Calculated properties

Compound, Case, Theory, Remark, "ETS − EIS, with the adsorbed state as initial state (IS) [eV]"
"Si0.5Ge0.5(100)-(2×1), with one H on each dimer atom", "reaction Ge-H* + MoOCl4 → Ge-Cl* + MoHOCl3, 1.22 nm² cell", rev-vdW-DF2//r2SCAN+rVV10, r2SCAN+rVV10 missed its lab check on barriers; an electron probably moves on adsorption; one random arrangement of the alloy, 0.78